Computed values

CH$_3$OH* dissociation to CH$_3$O* + H* on O/Mo(110) with 10.7 O atoms/nm² (supercell area of 1.12 nm²) was studied in optB88-vdW//rev-vdW-DF2 (remark: not checked against measurements; the layer rearranges into a lower form than its reference; the layer has a lower arrangement that the search missed), where its energy change of the surface reaction, each species adsorbed on its own equals -1.26 eV. The reaction O-SiMe2(NMe2)* + H2O → O-SiMe2(OH)* + HNMe2 (co-reactant's ligand exchange; following O-H* + SiMe2(NMe2)2 → O-SiMe2(NMe2)* + HNMe2; the grafted Si is bonded to one O of the surface) on InGaZnO$_4$ (amorphous, OH coverage 6.9 nm⁻²) (cell area 1.16 nm²) was studied in rev-vdW-DF2//r2SCAN+rVV10 (remark: not checked against measurements; one patch of a glass that a learned potential made; the by-product is still bonded), where its reaction energy ΔE from non-interacting reactants to adsorbed products, desorption not included equals 0.19 eV. Within rev-vdW-DF2, the reaction Cu(dmap)* → Cu(CH3N(CH2)CH2CH(CH3)O)* + H* on Al/Cu-terminated θ-CuAl2(101) (dmap: 1-dimethylamino-2-propoxide) (remark: this method puts whole depositions too far uphill; the surface itself rearranges) is found to have an energy change of the surface reaction, each species adsorbed on its own of 0.27 eV. bond cleavage in SiI$_3$OH* yielding SiI$_3$* and OH* on a hexagonal MoSi$_2$(10-11) surface terminated by Si atoms was studied in RPBE//rev-vdW-DF2 (remark: not checked against measurements; the surface itself rearranges; an adsorbate has partly split), where its energy change of the surface reaction, each species adsorbed on its own equals -0.32 eV. Al(N(CH$_3$)$_2$)2(acac)* → Al(N(CH$_3$)$_2$)2* + acac* on the Al/Ru-terminated RuAl(110) surface (acac: acetylacetonate) was studied in RPBE//rev-vdW-DF2 (remark: this method puts whole depositions too far uphill), where its energy change of the surface reaction, each species adsorbed on its own equals 0.45 eV. Within r2SCAN+rVV10//rev-vdW-DF2, the reaction Ni(tmeda)(C2H5)Cl* + H* → Ni(tmeda)Cl* + C2H6* on Al-terminated Ni2Al3(10-11) (tmeda: tetramethylethylenediamine) (remark: this method puts whole depositions too far uphill; a bond is so stretched that an adsorbate may be little more than its pieces; a pose with a barely broken bond is lower) is found to have an energy change of the surface reaction, each species adsorbed on its own of -1.25 eV. Within optB88-vdW//rev-vdW-DF2, the reaction HI* → H* + I* on Rh(111) precovered with 1.3 hfac per nm² (1.57 nm² cell, hfac: hexafluoroacetylacetonate) (remark: not checked against measurements) is found to have an energy change of the surface reaction, each species adsorbed on its own of -1.74 eV. Within RPBE//rev-vdW-DF2, *CCHCHCHCC → *CCCHCHCC + *H over Ir(100) (remark: not checked against measurements) is found to have an energy change of the surface reaction, each species adsorbed on its own of -0.27 eV. Within optB88-vdW//rev-vdW-DF2, CH$_2$C(CH$_2$)NCHCHN* dissociation to CH$_2$C(CH$_2$)N* + CHCHN* on NiAl(100)-Al (remark: not checked against measurements) is found to have an energy change of the surface reaction, each species adsorbed on its own of -1.66 eV. the reaction CH3CH(CH3)NCHCH3* → CH3CH(CH3)NCCH3* + H* on Co/Si-terminated CoSi2(110) was studied in rev-vdW-DF2 (remark: not checked against measurements), where its energy change of the surface reaction, each species adsorbed on its own equals -0.07 eV. the HfSi(210) surface reaction HCO* → CO* + H* (Si-terminated slab, cell edges b < c < a) was studied in optB88-vdW//rev-vdW-DF2 (remark: not checked against measurements), where its energy change of the surface reaction, each species adsorbed on its own equals 0.22 eV. The reaction Sn-O + NH3 → Sn-NH2 + H-O of one molecule with one Sn-O bond in SnO$_2$ in the amorphous state (averaged over 3 representative bonds) was studied in r2SCAN on r2SCAN+rVV10 geometries (remark: the same calculation in r2SCAN+rVV10 missed its lab check on reaction energies; a learned potential made the glass; the search is unsure in glasses with a metal; at some sites the attacked bond doesn't fully break; at some sites it includes a lasting rearrangement of the glass), where its product-state energy with the free molecule plus empty glass as the zero of energy (negative = more stable) equals 2.30 eV. Within rev-vdW-DF2, the reaction CH2CC* → CHCC* + H* on Hf/N-terminated HfN(100) (remark: not checked against measurements) is found to have an energy change of the surface reaction, each species adsorbed on its own of 0.40 eV. Within rev-vdW-DF2, the reaction Al(N(CH3)2)* + H* → Al* + HN(CH3)2* on Al-terminated D023-ZrAl3(110) (remark: this method puts whole depositions too far uphill) is found to have an energy change of the surface reaction, each species adsorbed on its own of 0.08 eV. the reaction CH3C* → CH3* + C* on Si/Ti-terminated Ti5Si3(0001) was studied in RPBE//rev-vdW-DF2 (remark: not checked against measurements; the program warned about an electronic state; an adsorbed atom has sunk below the surface), where its energy change of the surface reaction, each species adsorbed on its own equals -2.43 eV. SiH$_3$CH$_3$* → CH$_3$* + SiH$_3$* on Ni/Si-terminated NiSi(111) with 2.6 Si/nm² preadsorbed (supercell area of 1.16 nm²) was studied in RPBE//rev-vdW-DF2 (remark: not checked against measurements), where its energy change of the surface reaction, each species adsorbed on its own equals -0.72 eV. Within HSE06-D3(BJ)//r2SCAN+rVV10, the reaction O-H* + O-Ti(NEt2)3* → (O)2Ti(NEt2)2* + HNEt2 (later ligand exchange; following O-H* + Ti(NEt2)4 → O-Ti(NEt2)3* + HNEt2; the grafted Ti is bonded to one O of the surface) on hydroxylated (001) surface of anatase TiO$_2$, bearing 4.7 terminal OH groups per square nanometre (1.28 nm² supercell) (remark: not checked against measurements; may be largely strain) is found to have a net reaction energy to the desorbed, separated products of -0.02 eV, a surface reaction energy excluding product desorption of -0.16 eV and a product desorption energy of 0.14 eV. Within rev-vdW-DF2//r2SCAN+rVV10, the etch step (*Ge)GeHCl2 + H(g) → *Ge• + GeH2Cl2(g) (H• breaking the last Ge-Ge back bond) on Ge(111), with one H on each top Ge atom (1.25 nm² cell) (remark: not checked against measurements) is found to have a ΔE$_{rxn}$ (separated reactants → separated products, most favourable site found) of -0.96 eV. Within RPBE//rev-vdW-DF2, Ta(NH$_2$)I$_4$(ads) → TaI$_4$(ads) + NH$_2$(ads) on ε-TaN(10-11) (N termination) (remark: this method puts whole depositions too far uphill) is found to have an energy change of the surface reaction, each species adsorbed on its own of -0.57 eV. Within rev-vdW-DF2//r2SCAN+rVV10, the etch step *AsH2 + *AsH → *As + AsH3(g) (AsH3 forming from AsH2 and a neighbouring AsH; once the site has reacted with 3 HF) on bare GaAs(110) (1.35 nm² cell) (remark: not checked against measurements; other bonds change too; the initial surface may have a lower form; the reference surface relaxed to a lower form) is found to have a reaction energy (to the separated products, at the best site found) of 0.85 eV. The etch step (*Si)2(*SiCl)SiCl + F(g) → (*Si)2SiClF + *SiCl• (F• breaking the Si-Si dimer bond) on Si(100)(2×1)-Cl, one Cl atop each dimer atom (1.18 nm² supercell) was studied in rev-vdW-DF2//r2SCAN+rVV10 (remark: not checked against measurements), where its reaction energy from the separated reactants to the product equals -3.87 eV. the surface step SiCl$_3$OCH(CH$_3$)$_2$* → CH$_3$CH(CH$_3$)O* + SiCl$_3$* on silicon/titanium-terminated C54-TiSi$_2$(131), cell axes a < b < c was studied in r2SCAN+rVV10//rev-vdW-DF2 (remark: not checked against measurements), where its energy change of the surface reaction, each species adsorbed on its own equals -1.62 eV. Within rev-vdW-DF2//r2SCAN+rVV10, the ligand transfer F* + SiCl(CH3)3 → Cl* + SiF(CH3)3, which hands Cl to a top Mg atom (originally bonded to 5 F) on (110)-oriented MgF$_2$ surface (1.58 nm² supercell) (remark: not checked against measurements; the ligand ends on another atom) is found to have a ΔE$_{rxn}$ from the most strongly bound state found to the separated products of 1.21 eV. Within PBE0-D3(BJ) on r2SCAN+rVV10 geometries, the reaction Si-CH3 + H2S → Si-SH + CH4 of one molecule with one Si-CH3 bond in organosilica glass (SiCOH) with Si:CH3 = 3:1 (model composition Si$_{30}$C$_{10}$O$_{55}$H$_{30}$) (one representative site, d(Si–C) = 1.84 Å, attacked Si bound to 3 O + 1 C, leaving C to 3 H + 1 Si, ∠Si–C–X = 110°, 111°, 111°) (remark: the same calculation in r2SCAN+rVV10 missed its lab check on reaction energies; the glass is a bond-switching model) is found to have a reaction energy ΔE (from the isolated molecule and bare glass, byproduct released as gas, negative if favorable) of -0.62 eV. the reaction CH3CH2CH2CH2* → CH3CH2CH2CH* + H* on Si-terminated TiSi(210) (axes b < c < a) was studied in RPBE//rev-vdW-DF2 (remark: not checked against measurements), where its energy change of the surface reaction, each species adsorbed on its own equals 0.00 eV. the reaction cyclo[C(CH3)(SiCl)CHCHCHCH]* → cyclo[C(CH3)(Si)CHCHCHCH]* + Cl* on Si-terminated ZrSi2(021) (axes c < a < b) was studied in r2SCAN+rVV10//rev-vdW-DF2 (remark: not checked against measurements), where its energy change of the surface reaction, each species adsorbed on its own equals -0.99 eV. Within ωB97M-V//r2SCAN+rVV10, the etch step SF4(g) → 2 F (each on 1 In) + SF2 (on 1 As) (SF4 breaking its S-F bond) on clean InAs(110) surface (1.57 nm² supercell) (remark: not checked against measurements) is found to have a reaction energy from the separated reactants to the product of -1.23 eV. CCHCHCO* dissociation into CHCHC* and CO* on Pt(111) was studied in rev-vdW-DF2 (remark: not checked against measurements), where its energy change of the surface reaction, each species adsorbed on its own equals -0.48 eV. Within r2SCAN+rVV10, the reaction Si-C + CH3OH → Si-OCH3 + H-C of one molecule with one Si-C bond in hydrogenated amorphous silicon-carbon alloy (a-SiC:H) with 42 at.% H (model composition Si$_{40}$C$_{44}$H$_{60}$) (for cleavage of one typical Si–C bond of length 1.89 Å, Si center bound to 4 C, departing C bound to 2 H and 2 Si, angles at C of 105°, 107° and 115° to the bond) (remark: this method missed its lab check on reaction energies; the glass is a bond-switching model; other bonds change too) is found to have a product-state energy with the free molecule plus empty glass as the zero of energy (negative = more stable) of 1.35 eV.